First-principles data

With PW6B95-D3(BJ)//ωB97X-D3(BJ), we obtain for the gas-phase protolysis TaH(NH2)2Cp2 + NH3 → Ta(NH2)3Cp2 + H2 (remark: the same calculation in ωB97M-V missed its lab check on activation energies) an enthalpic barrier at 298 K from infinitely separated reactants along the singlet reaction path of 97.1 kJ/mol. With r²SCAN+rVV10, we obtain for the etch step *GaF + HF(g) → *GaF-F + H (on 1 Sb), where F is shared with Ga (HF splitting its H-F bond; once the site has reacted with 1 HF) on unpassivated GaSb(110) surface (lateral cell size: 1.58 nm²) (remark: charges from the smooth valence density) a total Bader charge of the gas-derived atoms at the transition state of -0.56 e and a net Bader charge on the atoms originating from the gas, with the products adsorbed of -0.97 e. With r2SCAN meta-GGA, we obtain for an oxygen vacancy (V_O) in the vicinity of the β-Ga₂O₃(2̄01)/amorphous Al₂O₃ interface (within a-Al₂O₃, 3.1 Å beyond interface 1, first shell of 3 Al) (remark: one site in one model; a lower structure may be missing; the same calculation in HSE06 missed its lab check) an effective correlation energy U for defect charge q = +1 of -0.74 eV. With r²SCAN+rVV10, we obtain for a surface F atom (bonded to 3 Zn; 3.0 Å below the adsorbate-free surface's top heavy atom; one of 2 alike) beside reacted HCl (split into Cl (on Zn) and H (on O)) on fluorinated wurtzite ZnO(101̄0) with 11.9 F per nm² (θ = 0.75 nm⁻²) (remark: the surface is metastable, as it has a lower form; other products may be lower) a smallest bond length d(F–Zn) of 2.01 Å and a longest F-Zn bond distance of 2.18 Å. Calculations on the recoil ejection of O from the surface of O-modified Al(110) (17.8 O nm⁻² added to the bare surface) (one trajectory with 10.77 eV imparted along the outward normal to the topmost atom, O, held to the surface by 2 O-Al bonds, 0.90 nm² surface cell at 0 K) with r²SCAN molecular dynamics yield a potential energy change at 4.84 fs of 1.63 eV, a potential energy change at 10.46 fs of 4.74 eV, a potential energy change at 16.51 fs of 7.00 eV, a potential energy change at 26.49 fs of 8.23 eV, a potential energy change at 39.3 fs of 9.01 eV and a potential energy change at 55.28 fs of 9.28 eV. Calculations on an O atom (bonded to 3 Ga; 2.21 Å from the defect) at interstitial H (charge -1; as a hydroxyl; nearest metals Ga at 2.4 Å, Ga at 2.6 Å, Ga at 2.8 Å, Ga at 2.8 Å and Ga at 2.9 Å) in am-Ga₂O₃ with LAK on r²SCAN geometries (remark: such values missed their lab check; a learned potential made the glass; metals trap two of the electrons) yield a ¹⁷O C_Q of 4.44 MHz. Calculations on a Zn atom (bonded to 4 O; to 5 O without the defect; 3.80 Å from the defect) at an O vacancy holding one H (charge -1; as H on metal; the missing O was bonded to 1 In, 2 Ga and 1 Zn; nearest metals Ga at 1.8 Å, Ga at 2.2 Å, In at 2.5 Å, Ga at 3.0 Å and Zn at 3.2 Å) in amorphous 3:2:1 indium-gallium-zinc oxide with r2SCAN meta-GGA (remark: such values missed their lab check; a learned potential made the glass; it may ionize in a larger cell; metals trap two of the electrons, and in HSE06 such forms are almost never as stable as charge +1; includes a lasting rearrangement of the glass; the sign means little, as η is near 1) yield an electric quadrupole interaction constant C_Q(⁶⁷Zn) of 21.9 MHz and a quadrupolar asymmetry parameter η_Q of 0.93. Calculations on one impact of a neutral 50 eV Ar atom on bare Ru(0001) slab (normal incidence, impact parameter 0.77 Å to a topmost Ru and 1.30 Å to a second Ru 2.0 Å below the top, T = 0 K) with r2SCAN meta-GGA (remark: not checked against measurements; one trajectory, not a mean) yield a post-impact energy of the relaxed slab and all species leaving it, kinetic energy excluded, with respect to the original slab and the isolated projectile of 3.77 eV. Calculations on the band of the torsion of OH bonded to Si (one mode per cell) at the reacting site before the step Hf-O-H* + SiH(NMe2)3 → Hf-O-SiH(NMe2)2* + HNMe2 (earlier: HfCl4 binds at O-H and loses Cl as HCl, then H2O replaces the grafted group's Cl with OH, releasing HCl (three times)) on (101) surface of α-cristobalite SiO₂ with 4.9 Q³ silanols/nm² (slab model with a cell area of 1.6 nm²) with DFT (PBEsol) (remark: not checked against measurements; rough, from few k-points) yield an in-plane IR intensity per cell (x + y) of 77 km/mol. Calculations on the reactant complex of the gas-phase abstraction Al(CH3CH(CH3)O)(CH3)2 + NH2 → Al(CH3CH(CH2)O)(CH3)2 + NH3 (doublet) with PBE0-D3(BJ)//ωB97X-D3(BJ) (remark: not checked against measurements) yield a 298 K enthalpy referenced to the isolated reactants of -121.4 kJ/mol. With DD-r²SCAN, we obtain for the Lu-In pair (Lu(Hf)–In(Hf)) in monoclinic hafnium oxide (space group P2₁/c) (spin-polarized, total moment 0 μB at charge state 0 and 1 μB at charge state -1) (remark: one charge is never the lowest (negative U); one vibration describes it poorly; from an extrapolated curve; such values missed their lab check) a Huang–Rhys factor in charge state 0, starting from the geometry of charge state -1 of 36. With PBEsol on HSE06 geometries, we obtain for the S-Hf pair (S(N)–Hf(Al)) in wurtzite aluminum nitride (charge +1, spin 1/2, about Cs symmetry, nucleus: Al with 3 N at 1.85 to 1.86 Å and 1 S at 2.21 Å, 3.83 Å from the atom with the most spin) a ²⁷Al nuclear quadrupole coupling constant (NQCC) of 10.8 MHz and an atomic spin population (Voronoi partitioning) of 0.025 electrons.